## Al5N3PAs (Imm2)
rev-vdW-DF2 results
remark: doubtful: it includes the strain energy of another functional's geometry
formation energy: -0.91 eV/atom